formula  functional  remark  log₁₀(k1/s⁻¹), forward step, per site with θ = 1 for each adsorbed reactant, T = 200 °C  log₁₀(k1/s⁻¹), forward step, per site with θ = 1 for each adsorbed reactant, T = 300 °C  log₁₀(k1/s⁻¹), forward step, per site with θ = 1 for each adsorbed reactant, T = 400 °C  log10 of the reverse rate constant in s⁻¹ at 300 °C, per site at unit coverages
the reaction CH2C(O)CHCO* + O* → CHC(O)CHCO* + OH* on Ru(10-11)  harmonic transition-state theory on r2SCAN+rVV10//rev-vdW-DF2  the same calculation in rev-vdW-DF2 missed its lab check on barriers  -4.7  -1.6  0.6  3.6
CH3CCCCH3* + O* -> CH3CCCCH2* + OH* on Mo (110)  harmonic transition-state theory on r2SCAN+rVV10//rev-vdW-DF2  the same calculation in rev-vdW-DF2 missed its lab check on barriers  -2.1  0.5  2.3  9.2